r²SCAN+rVV10 run on gaseous hexacarbonylchromium (Cr(CO)6), O atom (bonded to C; one of 6 alike), isolated molecule finished: oxygen–carbon bond length = 1.14 angstrom